Calculated properties

formula & space group & system & functional & remark & result \\
\hline
Fe$_{2}$TeS$_{6}$ & P4$_{2}$/mnm & - & LDA & - & DOS within ~0.4 eV of E$_{F}$ 0.739 states/eV per atom; spin polarization near the Fermi level -9.70 %; largest local spin magnetic moment μ$_{spin}$ 1.834 Bohr magnetons \\
USn & Pm-3m & - & OFR2 & - & average volume per atom 25.7 Å3/atom \\
SrRuNi$_{3}$O$_{8}$ & R$\bar{3}$m & - & PBEsol & - & net spin moment 0.13 μB per atom \\
WPt4 & I4/m & - & r2SCAN & - & DOS within ~0.2 eV of E$_{F}$ 0.808 states/eV per atom \\
GeGaPSe & P3m1 & - & SCAN & - & computed direct gap E$_{g}$,dir 0.959 eV \\
Rb$_{2}$NiBrCl$_{2}$I & Amm2 & - & PET-OMat-S (machine-learned potential) & - & ΔH$_{f}$ -1.33 eV/atom \\
La$_{8}$As$_{4}$Sb$_{3}$P & I4/mmm & - & r2SCAN & - & a-axis lattice constant 8.940 Å; c lattice constant 12.65 Å; density 5.937 g/cm³; average nearest-neighbor distance 3.129 Å; minimum first-shell coordination distance d$_{min}$ of P 3.074 Å; d$_{max}$ from P to its first coordination shell 3.083 Å \\
Sn$_{2}$CdO$_{3}$ & P2$_{1}$/m & - & r²SCAN+rVV10 & doubtful: the gap is so narrow that the bands may be crossed or inverted & computed direct gap E$_{g}$,dir 0.322 eV \\
gadolinium arsenate & I4$_{1}$/a & on the lattice of GdTaO4 & HSE06 & - & electron effective mass m* 0.42 m_0 \\
Hf$_{2}$Nb$_{2}$B$_{3}$ & C2/m & +2% biaxial strain in the (001) plane & PBEsol & - & average volume per atom 14.7 Å3/atom \\
titanium tritelluride & P4/mmm & +2% biaxial strain in the (110) plane, other dimensions held & SCAN+rVV10 & - & net spin moment 0.49 μB per atom \\
Rh2Al2Sn & P-3m1 & - & r2SCAN & - & ΔH$_{f}$ -0.68 eV/atom \\